Simulation summary

monoclinic La4O4SSe [P2/m], +3.6% (001) biaxial strain by SevenNet-0 (machine-learned potential) → energy relative to the unstrained cell 22.03 meV/atom, mean in-plane stress, positive in tension 4.605 GPa
hexagonal hafnium nitride [P-6m2] by DFT-PBEsol → density of states at the Fermi level 0.861 states/eV per atom, energy relative to the P63/mmc structure 372.5 meV/atom
hexagonal ordered InSe0.5S0.5 [P-6m2] by PBE+D3(BJ) → lowest optical phonon at the zone centre (negative if imaginary) 18.90 cm⁻¹
RuB4 [Pnnm], +2.4% uniaxial strain along [100], other dimensions held by DFT-PBEsol → density of states within about 0.2 eV of the Fermi level 0.266 states/eV per atom
Si2GeO6 [C2], +1.6% biaxial strain in the (001) plane by DFT-PBEsol → volume 13.4 Å³/atom
tetragonal Dy5Ni2Sb [I4/mcm] by DFT-PBE → formation energy -0.54 eV/atom
R8 silicon [R-3], +0.5% (0001) biaxial strain by SCC-DFTB (tight binding) (remark: without LO-TO splitting) → highest zone-center phonon 480 cm-1 [lab value: unstrained Si (Fd-3m): highest zone-centre phonon = 520 cm⁻¹ (Raman scattering)]
tetragonal ordered CdTe0.5Se0.5 [P-4m2], -1.5% (001) biaxial strain by CHGNet 0.3.0 (machine-learned potential) → lowest optical phonon at the zone centre (negative if imaginary) 26.65 cm⁻¹
α-quartz GeO2 [P3221] by PBE0@PBE → calculated smallest direct gap 6.133 eV [lab value: band gap = 6.6 eV (hexagonal, quartz type)]
trigonal HfZrSnS6 [P3m1] by PBE+D3(BJ) → hole mass (harmonic mean over directions) 0.687 m_e
HfZr2CN2 [I4mm], +1.6% biaxial strain in the (001) plane by PW91 → volume 12.7 Å³/atom
La2PtSiO6 [P4/mmm] by DFT-PBE → volume 12.6 Å³/atom
Nb4V2Si5 [Ibam] by DFT-PBE → formation energy -0.64 eV/atom
cubic Ni3Ge2Si3As6 [I-43m] by DFT-PBE → largest spin moment on one atom 0.000 μB
orthorhombic Hf4CN3 [Cmmm], +3% (100) biaxial strain by DFT-r2SCAN → longest distance from Hf to its first shell of neighbours 2.383 Å, strain normal to the (100) plane -1.704 %
tetragonal sodium lanthanum oxide [I4_1/amd] by PBEsol+U → volume 16.1 Å³/atom